Calculated properties

Formula & Space group & Case & Theory & Result \\
\hline
CuHgZnGaTe₄ & I4̄ & temperature: 300 & Boltzmann equation in PET-MAD, on a structure that the potential relaxed and DFT didn't & directionally averaged lattice contribution to the thermal conductivity at 300 K (MLFF + BTE) 2.63 W/mK; κ_ph at 300 K along the most thermally conductive direction, from the BTE using a machine learning potential (MLP) 2.69 W/mK; κ_L along the lowest-κ direction at 300 K (MLIP, BTE) 2.52 W/mK; κ_L anisotropy (max/min) at 300 K from the phonon BTE with an ML potential 1.07; average isotopically pure lattice thermal conductivity at 300 K (BTE, machine-learning potential) 2.66 W/mK; mean relative phonon linewidth at 300 K (BTE, machine-learning potential) 1.84 % \\
Li₅Mg₂Cu₄Ge₄ & F4̄3m & - & r2SCAN+rVV10 & V/N 14.0 Å^3/atom \\
Nd2BiO2 & Cmce & (311) surface & r2SCAN+rVV10 & surface energy 1.03 J/m^2 \\
Li2ZnSeS & P3m1 & - & r2SCAN, of the electrons alone, at long wavelengths & n_max − n_min 0.077; refractive index 2.264 \\